{"formula": "Mg3CuO4", "sg": "#65", "xc": "r²SCAN+U", "mean combined spin moment of each Cu atom and the polarization it induces [Bohr magnetons]": 1}
{"formula": "EuHPO4", "sg": "#14", "xc": "r²SCAN+U", "mean combined spin moment of each Eu atom and the polarization it induces [Bohr magnetons]": 7}
{"formula": "LiNbO3-type nickel titanate", "xc": "r²SCAN+U", "mean combined spin moment of each Ni atom and the polarization it induces [Bohr magnetons]": 2}
{"formula": "ScEu2SbO6", "sg": "#225", "xc": "r²SCAN+U", "mean combined spin moment of each Eu atom and the polarization it induces [Bohr magnetons]": 6.99}